Compound, Space group, Case, Functional, Remark, Result, lab value
orthorhombic barium tin sulfide (BaSnS3), "Pnma, orthorhombic", "(001) facet, 14.5 Å thick", r2SCAN+D3(BJ), -, surface energy per unit area 0.77 J/m^2, -
titanium molybdenum selenide (TiMoSe4), -, "As substitutional on Se (next to 1 Mo and 2 Ti) in a sheet, 12.5% As-doped", DFT (r2SCAN), -, vertical height h between the lowest and highest atoms 3.344 Å; average of the 3 shortest interatomic distances from the doping site 2.561 Å; areal strain based on area per atom -0.215 %, -
Ba3ScTi2O9, P-3m1, "Sn substituting for Ti, 1 in 4", rMS-RPBEl, doubtful: it includes the strain energy of another functional's geometry, substitution energy 4.60 eV, -
magnesium copper nickel germanide (Mg2CuNiGe2), -, "(010)-cut slab, t_film ≈ 12 Å, surface ∥ parent {001}_tet", DFT (LDA), -, DOS near E_F (about ±0.2 eV) 0.511 states/eV per atom, -
Sr6LiMgIn4, C2/m, -, DFT (r2SCAN), -, average volume per atom 34.4 Å^3/atom, -
4H hexagonal metallic silver(10-11) surface, -, 11.4 Å thick, hybrid DFT (HSE06), -, work function 4.22 eV, Ag (Fm-3m): work function = 4.7 eV (clean surface)
tetragonal Al4P2BiAs, "I-4, tetragonal", -, rSCAN, -, average volume per atom 23.5 Å^3/atom, -
orthorhombic titanium iridium germanide (TiIrGe), "Pnma, orthorhombic", -, DFT-PBEsol, -, DOS near E_F (about ±0.4 eV) 0.676 states/eV per atom, -
Fe3Al, I4/mmm, "(100) surface, 10.0 Å film", HISS, doubtful: it includes the strain energy of another functional's geometry, surface energy per unit area 1.56 J/m^2, -
tetragonal intermetallic TaCuGa2, "P4/mmm, tetragonal", "Hf substitutional on Ta, 1 of 8 replaced", hybrid DFT (HSE06), -, substitution energy -0.83 eV, -
triclinic PdSeI2(010) surface, "P-1, triclinic", 19.0 Å thick, DFT-PBEsol, -, surface energy per unit area 0.43 J/m^2, -
orthorhombic cadmium mercury zinc sulfide (CdHgZnS3), "Pmm2, orthorhombic", "Ga substitutional on Zn (site 2 of 2), 1 of 4 replaced", hybrid DFT (HSE06), -, computed largest energy gap near the Fermi level 1.424 eV; computed energy gap between occupied and unoccupied states 0.000 eV, -